First-principles data

Task: estimate the r2SCAN+rVV10 result for an individual bismuth atom adsorbed on Si(111) whose outermost atoms are each terminated by one fluorine atom (remark: an idealized termination).
Answer: closest F separation at the diffusion saddle point (lowest-barrier hop) 3.46 Å, height above the topmost atom of the clean surface at the saddle point of the lowest-barrier hop 2.84 Å, net Bader charge at the saddle point of the lowest-energy hopping path 0.09 e and absolute Hirshfeld spin moment of the adatom at the saddle point of the easiest hop 2.85 Bohr magnetons